Simulation summary

With DFT (LDA), we obtain for B-doped wurtzite AlN with B on 8.33% of cation sites ((0001) film at +3% biaxial strain, one quasi-random Al44B4N48 cell, uniform polarization reversal through the layered hexagonal structure) (remark: the same calculation in r2SCAN+rVV10 missed its lab check; real films switch at far lower fields) an intrinsic coercive field for forward switching, from the steepest slope of the energy path of 23.4 MV/cm and a backward-switching intrinsic Ec, from the steepest gradient of the energy–polarization path of 23.4 MV/cm. With scalar-relativistic Hartree-Fock, we obtain for the isolated neutral Mg–Zn diatomic system (lowest electronic state found, relative to the separate atoms) (remark: not checked against measurements) a V(r = 3 Å) of 0.329 eV. With transition-state theory on ωB97M-V//r²SCAN+rVV10, we obtain for the reaction O-H* + HfCp(OMe)3 → O-Hf(OMe)3* + CpH (HfCp(OMe)3 = (cyclopentadienyl)trimethoxohafnium) on non-crystalline Ta2O5 with 4.7 surface OH groups per square nanometer (1.27 nm² cell, gas at 10 Pa) (remark: r2SCAN+rVV10 missed its lab check on sticking probabilities; includes a rearrangement of the surface; one patch of a glass that a learned potential made; the slab has a lower form; with estimated vibrations) a log10(k/s⁻¹) from the adsorbed state at 250 °C of 1.7. With scalar-relativistic CCSD(T), we obtain for the isolated neutral Be–V diatomic system (lowest electronic state found, head-on collision, by centre-of-mass energy) (remark: not checked against measurements) a minimum internuclear distance at a collision energy of 1 eV of 1.761 angstrom, a minimum internuclear distance at a collision energy of 3 eV of 1.530 angstrom, a minimum internuclear distance at a collision energy of 30 eV of 0.906 angstrom, a minimum internuclear distance at a collision energy of 100 eV of 0.673 angstrom, a minimum internuclear distance at a collision energy of 300 eV of 0.4609 angstrom and a minimum internuclear distance at a collision energy of 1000 eV of 0.2851 angstrom. With DFT-PBEsol, we obtain for a freestanding nanowire (growth direction [2-1-10], diameter 1.27 nm) of Co (P63/mmc) (30 atoms per repeat) (remark: this method missed its lab check on elements' work functions) a work function Φ of 4.74 eV. Calculations on the dissociation of adsorbed CH3C(CH2)(CH3)N into adsorbed CH3C(CH2)CH3 and adsorbed N on the N-terminated (10-11) surface of ε-TaN with harmonic transition-state theory on RPBE//rev-vdW-DF2 yield a log₁₀ of the forward rate constant kf (s⁻¹) at 200 °C of 7.3, a log₁₀ of the forward rate constant kf (s⁻¹) at 300 °C of 8.4, a log₁₀ of the forward rate constant kf (s⁻¹) at 400 °C of 9.2 and a log₁₀(k_−1/s⁻¹), reverse step, per site with θ = 1 for each reacting adsorbate, T = 300 °C of 5.8. Calculations on B2 ScCd (r2SCAN structure) with LAK yield a ballistic conductance per unit area across the (001) plane of 0.560 ×10¹⁵ S/m², a ballistic conductance per unit area across the (110) plane of 0.645 ×10¹⁵ S/m² and a ballistic conductance per unit area across the (111) plane of 0.672 ×10¹⁵ S/m². Calculations on the reaction Ni(EtCp)2* → Ni(cyclo[C(CHCH3)CHCHCHCH])(EtCp)* + H* on Si-terminated NiSi2(111) with r²SCAN+rVV10//rev-vdW-DF2 (remark: the same calculation in rev-vdW-DF2 missed its lab check) yield a barrier height from the adsorbed reactant to the transition state of 0.68 eV and a transition-state energy referenced to the vapour-phase reactant of -0.78 eV.